LDA run on Mn9AgIr2N3 (P-3m1, #164) finished: density of states within about 0.4 eV of the Fermi level = 1.243 states/eV per atom, spin polarisation near the Fermi level = 20.17 %, largest spin moment on one atom = 2.774 μB
r²SCAN run on Cu (Fm-3m), neutral Cu interstitial, 27-atom cell finished: density of states within about 0.4 eV of the Fermi level = 0.294 states/eV per atom
PBE run on Si8GeC5Sn2 (Cm, #8) finished: density of states within about 0.4 eV of the Fermi level = 0.116 states/eV per atom, energy of mixing from Si4Ge3Sn and Si4C3Sn in the P3m1 structure = 48.18 meV/atom
r²SCAN run on B2 ScAg (Pm-3m, #221), neutral Ag-site vacancy (V_Ag), 32-atom host supercell finished: density of states within about 0.4 eV of the Fermi level = 0.855 states/eV per atom
rev-vdW-DF2 run on YNbSe4 (P2/m, #10), Ti incorporated on the Nb sublattice (Ti_Nb), 1 out of 4 finished: density of states within about 0.4 eV of the Fermi level = 0.270 states/eV per atom
PBE+D3 run on GeSi3C3Sn (P3m1, #156) finished: density of states within about 0.4 eV of the Fermi level = 0.147 states/eV per atom
r²SCAN run on GST-124 (R-3m, #166), Sn incorporated on the Sb sublattice (Sn_Sb), 1 out of 8 finished: density of states within about 0.4 eV of the Fermi level = 0.388 states/eV per atom
PBEsol run on CoFe (R-3m, #166) finished: density of states within about 0.4 eV of the Fermi level = 1.304 states/eV per atom, spin polarisation near the Fermi level = -33.36 %, largest spin moment on one atom = 2.349 μB; vs expt.: CoFe (CuZn type, Pm-3m): ordered moment 3 μB (for Fe, ordered state)
PBEsol run on W2Co2BP (Pmn21, #31) finished: density of states within about 0.4 eV of the Fermi level = 0.618 states/eV per atom
r²SCAN run on Ru8CuAl7 (I4/mmm, #139) finished: density of states within about 0.4 eV of the Fermi level = 0.777 states/eV per atom
PBE run on AgAl (P2/m, #10) (remark: doubtful) finished: density of states within about 0.4 eV of the Fermi level = 0.287 states/eV per atom
optB86b-vdW run on tetragonal WSi2 (I4/mmm) finished: density of states within about 0.4 eV of the Fermi level = 0.138 states/eV per atom
PBEsol run on Hf3CN2 (P2/m, #10), S incorporated on the N sublattice (S_N) (site 1 of 3), 1 out of 8 finished: density of states within about 0.4 eV of the Fermi level = 0.269 states/eV per atom
PBEsol run on PtZnGa2Al2 (R3m, #160), neutral antisite Pt on the Zn sublattice (Pt_Zn), 24-atom host supercell finished: density of states within about 0.4 eV of the Fermi level = 0.329 states/eV per atom
PBEsol run on Ta2AsP (P-6m2, #187), neutral P-site vacancy (V_P), 36-atom host supercell finished: density of states within about 0.4 eV of the Fermi level = 0.271 states/eV per atom
LAK run on hexagonal rhenium diboride finished: density of states within about 0.4 eV of the Fermi level = 0.211 states/eV per atom
r²SCAN run on CuAu7 (Fm-3m, #225), neutral Au-site vacancy (V_Au) (next to 12 Au), 32-atom host supercell finished: density of states within about 0.4 eV of the Fermi level = 0.268 states/eV per atom
PBE run on simple cubic Ge (Pm-3m) finished: density of states within about 0.4 eV of the Fermi level = 0.504 states/eV per atom, shear modulus (Hill average) = 23.65 GPa, Young's modulus (Hill average) = 63.69 GPa, elastic constant C11 = 148.4 GPa, elastic constant C12 = 29.66 GPa, elastic constant C44 = 11.32 GPa; vs expt.: Ge (Fd-3m): Young's modulus 130 GPa; Ge (diamond, Fd-3m): shear modulus 56.6 GPa (isotropic polycrystal average)
TPSS run on fluorite-type cobalt disilicide (Fm-3m, #225) finished: density of states within about 0.4 eV of the Fermi level = 0.340 states/eV per atom
PBE run on zirconium(IV) carbide (I4/mmm, #139) finished: density of states within about 0.4 eV of the Fermi level = 0.161 states/eV per atom
SCAN run on Ba5Ge3 (P4/ncc), neutral Ge vacancy (next to 1 Ge), 32-atom cell finished: density of states within about 0.4 eV of the Fermi level = 0.519 states/eV per atom
PBE+D3(BJ) run on HfZrTiSe6 (P3m1, #156), Sb incorporated on the Zr sublattice (Sb_Zr), 1 out of 4 finished: density of states within about 0.4 eV of the Fermi level = 0.275 states/eV per atom
PBE run on TiIrO4 (Cmmm) finished: density of states within about 0.4 eV of the Fermi level = 0.361 states/eV per atom
WC run on Ti6CN5 (Cmmm, #65), neutral Ti-site vacancy (V_Ti) (site 4 of 4), 24-atom host supercell finished: density of states within about 0.4 eV of the Fermi level = 0.300 states/eV per atom